Simulation summary

formula & space group & functional & modulus of rigidity (G) [GPa] & modulus of elasticity in tension [GPa] \\
\hline
Zr2TaW3C3 & P4/mmm & r2SCAN & 150 & 381 \\